Calculated properties

## V6Mo (C2/m), (100) surface, 8.9 Å film
DFT (PBEsol) results
E_vac − E_F: 4.0 eV

## AgFe2Pd6(001) slab (C2/m), 7.6 Å thin film
HSE12s results
E_vac − E_F: 4.3 eV

## As3Ba2Ta(100) slab (Cmcm), 19.2 Å thin film
HISS results
E_vac − E_F: 2.0 eV

## CoRh, (110) slab, roughly 9 Å in thickness, a {100} face of the cubic parent, outermost cobalt substituted with nickel
HSE06 hybrid DFT results
remark: doubtful
E_vac − E_F: 4.5 eV

## CrIrTi2(110) slab (Fm-3m), 6.4 Å thin film
r2SCAN meta-GGA results
E_vac − E_F: 4.5 eV

## N3YZr2(001) slab (I4/mmm), 7.0 Å thin film
optB86b-vdW results
remark: doubtful
E_vac − E_F: 2.7 eV

## NiTiZr2(110) slab (P4mm), 6.5 Å thin film
r2SCAN meta-GGA results
E_vac − E_F: 3.7 eV

## Cl4KOOs, two-dimensional crystal
r2SCAN meta-GGA results
E_vac − E_F: 6.8 eV

## AuCuPdSn2(11-20) slab (P3m1), 8.8 Å thin film
r2SCAN meta-GGA results
E_vac − E_F: 4.5 eV

## Mo2Nb2Zr(001) slab (Cmcm), 9.3 Å thin film
r2SCAN meta-GGA results
E_vac − E_F: 4.5 eV

## Ge2Sc7Te2(010) slab (Imm2), 20.6 Å thin film
BEEF-vdW results
E_vac − E_F: 3.9 eV

## ordered W0.1Mo0.9(110) slab (P4/mmm), 6.6 Å thin film
HSE12 results
E_vac − E_F: 4.8 eV

## hcp aluminum(10-11) slab (P63/mmc), 6.5 Å thin film
HSEsol results
E_vac − E_F: 4.2 eV
measured: Al (phase not stated): work function 4.3 eV (very clean surface, typical value)

## Au2CuSr(10-10) slab (R-3m), 7.7 Å thin film
TASK results
E_vac − E_F: 2.8 eV

## Pt2AuSn6 (P-31m), (10-10) surface, 17.3 Å film
DFT (PBEsol) results
E_vac − E_F: 4.4 eV

## Ag3Cu2(110) slab (P4mm), 4.0 Å thin film
HSE06 hybrid DFT results
remark: doubtful
E_vac − E_F: 4.4 eV